Simulation summary

With r2SCAN with spin–orbit coupling, we obtain for PbTi(PO<sub>4</sub>)<sub>2</sub> in No. 15 a valence-band spin splitting of 0.00 meV, a spin-splitting parameter α of the valence band of 0.00 eV Å, a conduction-electron spin splitting of 0.00 meV and a conduction-band spin-splitting coefficient α of 0.00 eV Å.
With r2SCAN with spin–orbit coupling, we obtain for Cu<sub>2</sub>Au<sub>2</sub>Se<sub>7</sub> in No. 2 a valence-band spin splitting of 0.00 meV, a spin-splitting parameter α of the valence band of 0.00 eV Å, a conduction-electron spin splitting of 0.00 meV and a conduction-band spin-splitting coefficient α of 0.00 eV Å.